Computed values

HISS run on V_O with added S near the a-SiO2/a-InGaZnO4 interface (model 2), 2.3 Å into the amorphous InGaZnO4 from interface 1 (remark: one site in one model; includes a wider rearrangement of the stack; not checked against measurements) finished: binding energy (positive if bound) relative to a free S atom (charge 0 before and after) = 4.69 eV